[r2SCAN+SOC] calcium gallogermanate (Ca3Ga2Ge4O14) [No. 5]: hole-band spin splitting = 5 meV, SOC-induced conduction-band spin splitting = 0.00 meV
[r2SCAN+SOC] Ca2AcBiO6 [R3]: hole-band spin splitting = 120 meV, SOC-induced conduction-band spin splitting = 3 meV, k-linear conduction-band spin-splitting coefficient = 0.14 eV Å
[r2SCAN+SOC] Li6NI2Br [No. 87]: hole-band spin splitting = 0.00 meV, linear spin-splitting coefficient for holes = 0.00 eV Å, SOC-induced conduction-band spin splitting = 0.00 meV, k-linear conduction-band spin-splitting coefficient = 0.00 eV Å
[r2SCAN+SOC] K3La3ZrSe8 [No. 166]: hole-band spin splitting = 0.00 meV, linear spin-splitting coefficient for holes = 0.00 eV Å, SOC-induced conduction-band spin splitting = 0.00 meV, k-linear conduction-band spin-splitting coefficient = 0.00 eV Å
[r2SCAN+SOC] K2LiBi [No. 63]: hole-band spin splitting = 0.00 meV, linear spin-splitting coefficient for holes = 0.00 eV Å, SOC-induced conduction-band spin splitting = 0.00 meV, k-linear conduction-band spin-splitting coefficient = 0.00 eV Å
[r2SCAN+SOC] YInO3 [R-3c]: hole-band spin splitting = 0.00 meV, linear spin-splitting coefficient for holes = 0.00 eV Å, SOC-induced conduction-band spin splitting = 0.00 meV, k-linear conduction-band spin-splitting coefficient = 0.00 eV Å
[r2SCAN+SOC] KUO2(NO3)3 [No. 15]: hole-band spin splitting = 0.00 meV, linear spin-splitting coefficient for holes = 0.00 eV Å, SOC-induced conduction-band spin splitting = 0.00 meV, k-linear conduction-band spin-splitting coefficient = 0.00 eV Å
[r2SCAN+SOC] BeSnN2 [No. 122]: hole-band spin splitting = 0.00 meV, SOC-induced conduction-band spin splitting = 0.00 meV
[r2SCAN+SOC] K2Ca6Si4O15 [No. 13]: hole-band spin splitting = 0.00 meV, linear spin-splitting coefficient for holes = 0.00 eV Å, SOC-induced conduction-band spin splitting = 0.00 meV, k-linear conduction-band spin-splitting coefficient = 0.00 eV Å
[r2SCAN+SOC] (ClO2)NbF6 [No. 59]: hole-band spin splitting = 0.00 meV, linear spin-splitting coefficient for holes = 0.00 eV Å, SOC-induced conduction-band spin splitting = 0.00 meV, k-linear conduction-band spin-splitting coefficient = 0.00 eV Å
[r2SCAN+SOC] BaTi2F10 [No. 15]: hole-band spin splitting = 0.00 meV, linear spin-splitting coefficient for holes = 0.00 eV Å, SOC-induced conduction-band spin splitting = 0.00 meV, k-linear conduction-band spin-splitting coefficient = 0.00 eV Å
[r2SCAN+SOC] Ca4As2Se [No. 227]: hole-band spin splitting = 0.00 meV, linear spin-splitting coefficient for holes = 0.00 eV Å, SOC-induced conduction-band spin splitting = 0.00 meV, k-linear conduction-band spin-splitting coefficient = 0.00 eV Å
[r2SCAN+SOC] Ba3(BO3)2 [C2/m]: hole-band spin splitting = 0.00 meV, linear spin-splitting coefficient for holes = 0.00 eV Å, SOC-induced conduction-band spin splitting = 0.00 meV, k-linear conduction-band spin-splitting coefficient = 0.00 eV Å
[r2SCAN+SOC] Tl6PbBr8 [No. 148]: hole-band spin splitting = 0.00 meV, linear spin-splitting coefficient for holes = 0.00 eV Å, SOC-induced conduction-band spin splitting = 0.00 meV, k-linear conduction-band spin-splitting coefficient = 0.00 eV Å
[r2SCAN+SOC] NaZn(OH)3·3H2O [No. 2]: hole-band spin splitting = 0.00 meV, linear spin-splitting coefficient for holes = 0.00 eV Å, SOC-induced conduction-band spin splitting = 0.00 meV, k-linear conduction-band spin-splitting coefficient = 0.00 eV Å
[r2SCAN+SOC] PoSeS [No. 11]: hole-band spin splitting = 0.00 meV, linear spin-splitting coefficient for holes = 0.00 eV Å, SOC-induced conduction-band spin splitting = 0.00 meV, k-linear conduction-band spin-splitting coefficient = 0.00 eV Å
[r2SCAN+SOC] Li3Ag5F8 [No. 166]: hole-band spin splitting = 0.00 meV, linear spin-splitting coefficient for holes = 0.00 eV Å, SOC-induced conduction-band spin splitting = 0.00 meV, k-linear conduction-band spin-splitting coefficient = 0.00 eV Å
[r2SCAN+SOC] Tl4USe5 [No. 87]: hole-band spin splitting = 0.00 meV, linear spin-splitting coefficient for holes = 0.00 eV Å, SOC-induced conduction-band spin splitting = 0.00 meV, k-linear conduction-band spin-splitting coefficient = 0.00 eV Å
[r2SCAN+SOC] Rb2TeO3 [C2/m]: hole-band spin splitting = 0.00 meV, linear spin-splitting coefficient for holes = 0.00 eV Å, SOC-induced conduction-band spin splitting = 0.00 meV, k-linear conduction-band spin-splitting coefficient = 0.00 eV Å
[r2SCAN+SOC] La2HfO5 [No. 62]: hole-band spin splitting = 0.00 meV, linear spin-splitting coefficient for holes = 0.00 eV Å, SOC-induced conduction-band spin splitting = 0.00 meV, k-linear conduction-band spin-splitting coefficient = 0.00 eV Å
[r2SCAN+SOC] K5AuBr4 [No. 12]: hole-band spin splitting = 0.00 meV, linear spin-splitting coefficient for holes = 0.00 eV Å, SOC-induced conduction-band spin splitting = 0.00 meV, k-linear conduction-band spin-splitting coefficient = 0.00 eV Å
[r2SCAN+SOC] Sr2OsO6 [P21/c]: hole-band spin splitting = 0.00 meV, linear spin-splitting coefficient for holes = 0.00 eV Å, SOC-induced conduction-band spin splitting = 0.00 meV, k-linear conduction-band spin-splitting coefficient = 0.00 eV Å
[r2SCAN+SOC] MgZnNI [No. 62]: hole-band spin splitting = 0.00 meV, linear spin-splitting coefficient for holes = 0.00 eV Å, SOC-induced conduction-band spin splitting = 0.00 meV, k-linear conduction-band spin-splitting coefficient = 0.00 eV Å
[r2SCAN+SOC] C2H7O2N3 [No. 2]: hole-band spin splitting = 0.00 meV, linear spin-splitting coefficient for holes = 0.00 eV Å, SOC-induced conduction-band spin splitting = 0.00 meV, k-linear conduction-band spin-splitting coefficient = 0.00 eV Å
[r2SCAN+SOC] TlSr2LaS4 [No. 10]: hole-band spin splitting = 0.00 meV, linear spin-splitting coefficient for holes = 0.00 eV Å, SOC-induced conduction-band spin splitting = 0.00 meV, k-linear conduction-band spin-splitting coefficient = 0.00 eV Å
[r2SCAN+SOC] SrSb2Se4 [Cmcm]: hole-band spin splitting = 0.00 meV, linear spin-splitting coefficient for holes = 0.00 eV Å, SOC-induced conduction-band spin splitting = 0.00 meV, k-linear conduction-band spin-splitting coefficient = 0.00 eV Å
[r2SCAN+SOC] C19H16FeOS [No. 1]: hole-band spin splitting = 4 meV, SOC-induced conduction-band spin splitting = 0.00 meV
[r2SCAN+SOC] LiSr3TaO6 [No. 167]: hole-band spin splitting = 0.00 meV, linear spin-splitting coefficient for holes = 0.00 eV Å, SOC-induced conduction-band spin splitting = 0.00 meV, k-linear conduction-band spin-splitting coefficient = 0.00 eV Å
[r2SCAN+SOC] Rb2CaCeSe4 [P2/m]: hole-band spin splitting = 0.00 meV, linear spin-splitting coefficient for holes = 0.00 eV Å, SOC-induced conduction-band spin splitting = 0.00 meV, k-linear conduction-band spin-splitting coefficient = 0.00 eV Å
[r2SCAN+SOC] C4H4N2 [No. 14]: hole-band spin splitting = 0.00 meV, linear spin-splitting coefficient for holes = 0.00 eV Å, SOC-induced conduction-band spin splitting = 0.00 meV, k-linear conduction-band spin-splitting coefficient = 0.00 eV Å
[r2SCAN+SOC] K6H2ClF3 [No. 12]: hole-band spin splitting = 0.00 meV, linear spin-splitting coefficient for holes = 0.00 eV Å, SOC-induced conduction-band spin splitting = 0.00 meV, k-linear conduction-band spin-splitting coefficient = 0.00 eV Å
[r2SCAN+SOC] KTlSe [No. 11]: hole-band spin splitting = 0.00 meV, linear spin-splitting coefficient for holes = 0.00 eV Å, SOC-induced conduction-band spin splitting = 0.00 meV, k-linear conduction-band spin-splitting coefficient = 0.00 eV Å